- Cu2InBSe4 (Ama2): DFT (r2SCAN) theoretical density 5.711 g/cc, mean nearest-neighbor separation 2.225 Å, lattice parameter along the a axis 7.805 Å, unit-cell parameter b 7.861 Å, cell length c 10.78 Å